| compound | space group | case | method | calculated direct gap E_g,dir [eV] |
|---|---|---|---|---|
| Al2Ga3InN6 | Cm | +2% biaxial strain in the (001) plane, other dimensions held | GGA-PBE | 1.484 |
| Tl2CsScF6 | I4/m | at 2 GPa | WC | 3.998 |